Simulation summary

HSE predicts that SrNi$_2$Al (#166) has a formation energy of -0.33 eV/atom.
MACE-MPA-0 (machine-learned potential) predicts that Sr$_2$CN$_2$BrI (#8) has a formation energy of -1.45 eV/atom.
r2SCAN+rVV10 gives ordered Mg$_{0.25}$Hg$_{0.75}$Se (#215) a formation energy of -0.51 eV/atom.
rVV10 gives AuRhF$_4$ (#65) a formation energy of -1.16 eV/atom.
r²SCAN predicts that Sc$_2$Au$_4$ZnGa (#123) has a formation energy of -0.65 eV/atom.
r²SCAN predicts that ZnCN$_2$ (zinc cyanamide) (#122) has a formation energy of -0.18 eV/atom.
HSE gives BaNiCu$_2$ (#160) a formation energy of 0.01 eV/atom.
HSE gives W$_2$V$_2$CN$_3$ (#6) (remark: doubtful: it includes the strain energy of another functional's geometry) a formation energy of -0.46 eV/atom.
r²SCAN predicts that Ba$_2$WAlO$_6$ (#225) has a formation energy of -2.91 eV/atom.
MS2 predicts that TlCuSe (#129) (remark: doubtful: it includes the strain energy of another functional's geometry) has a formation energy of -0.16 eV/atom. Experimentally, it has a formation enthalpy of -81.37 kJ/mol (298 K, EMF).
GGA-PBEsol predicts that BaNiBr$_6$ (#166) has a formation energy of -1.09 eV/atom.
AM05 gives GaB$_4$P$_5$ (#160) (remark: doubtful: it includes the strain energy of another functional's geometry) a formation energy of -0.26 eV/atom.